Simulation summary

Formula & Case & Theory & Remark & Result \\
\hline
amorphous SiO$_{2}$ film surface with an areal OH density of 4.1/nm² & reaction O-H* + ZrCl4 → O-ZrCl3* + HCl at a full inhibitor layer of (dimethylamino)trimethylsilane (bound by SiMe3(NMe2) + H* → SiC3H9* + C2H7N; 2.8 per nm²), less one molecule per cell,, lateral cell area 1.45 nm², under 10 Pa of gas & transition-state theory on HSE06-D3(BJ)//r²SCAN+rVV10 & not checked against measurements; one patch of a glass that a learned potential made; the slab has a lower form; with estimated vibrations & lg(r$_{net}$ / s⁻¹) per site, competing pathways excluded, T = 150 °C 3.5; lg(r$_{net}$ / s⁻¹) per site, competing pathways excluded, T = 250 °C 2.8; lg(r$_{net}$ / s⁻¹) per site, competing pathways excluded, T = 350 °C 2.3 \\
clean Ru(0001) surface & reaction HfCl4 → HfCl3* + Cl* at a full inhibitor layer of hexafluoroacetylacetone (enol) (bound by Hhfac → C5HO2F6* + ½ H2; 2.5 per nm²), lateral cell area 1.57 nm², under 10 Pa of gas & transition-state theory on optB88-vdW//r²SCAN+rVV10 & not checked against measurements; from a constrained structure, not a true saddle; the inhibitors move aside, over an unknown barrier; the product can fall back, so it assumes a further step that takes 1 s; the top may be a constrained point on the way into the layer; with estimated vibrations & lg(r$_{net}$ / s⁻¹) per site, competing pathways excluded, T = 150 °C -8.2; lg(r$_{net}$ / s⁻¹) per site, competing pathways excluded, T = 250 °C -9.2; lg(r$_{net}$ / s⁻¹) per site, competing pathways excluded, T = 350 °C -9.8 \\
non-crystalline Si$_{3}$N$_{4}$ with 4.3 surface NH$_{2}$ and 4.3 surface NH per square nanometer & reaction PhCOOH → C7H5O2* + H* (PhCOOH = benzoic acid), lateral cell area 1.16 nm², under 10 Pa of gas & transition-state theory on rev-vdW-DF2//r²SCAN+rVV10 & this method missed its lab check on sticking probabilities; its edge-sharing tetrahedra may be unusually reactive; no saddle was found; one patch of a glass that a learned potential made; the product can fall back, so it assumes a further step that takes 1 s; the slab has a lower form & lg(r$_{net}$ / s⁻¹) per site, competing pathways excluded, T = 150 °C -0.1; lg(r$_{net}$ / s⁻¹) per site, competing pathways excluded, T = 250 °C -2.8; lg(r$_{net}$ / s⁻¹) per site, competing pathways excluded, T = 350 °C -4.6; lg(r$_{net}$ / s⁻¹) per site, competing pathways excluded, T = 450 °C -6.0 \\
amorphous Al2O3 with 7.2 OH per nm², carrying the product of MoF6 → MoF5* + F* (with one of the surface's O pulled off it and onto the Mo in the product's settled form, so that the unit has no bond to the surface) & reaction MoOF5* + H2 → MoHOF4* + HF, lateral cell area 1.11 nm², under 10 Pa of gas & transition-state theory on HSE06-D3(BJ)//r²SCAN+rVV10 & not checked against measurements; one patch of a glass that a learned potential made; the precursor's own reaction is doubtful; the slab has a lower form & lg(r$_{net}$ / s⁻¹) per site, competing pathways excluded, T = 150 °C -17.2; lg(r$_{net}$ / s⁻¹) per site, competing pathways excluded, T = 250 °C -13.4; lg(r$_{net}$ / s⁻¹) per site, competing pathways excluded, T = 350 °C -10.9; lg(r$_{net}$ / s⁻¹) per site, competing pathways excluded, T = 450 °C -9.1 \\